DFT results

| Crystal | Symmetry | Theory | Result |
|---|---|---|---|
| NaVF4 | P2_1/c, #14 | HSE06 | computed direct band gap 3.46 eV |
| NdCuOTe | P4/nmm, #129 | r2SCAN shifted to the HSE06 gap | real part of the refractive index at 589 nm with the electric field perpendicular to c 3.05; refractive index for 589 nm light polarised parallel to the c-axis 2.94 |
| RbKAuI | R3m | r2SCAN+rVV10 | mean atomic volume 41.8 Å³ per atom |
| RhSbTe | P2_1/c, #14 | r²SCAN | mean atoms-in-molecules (AIM) charge on Rh -0.39 e; mean atoms-in-molecules (AIM) charge on Sb 0.46 e; mean atoms-in-molecules (AIM) charge on Te -0.06 e |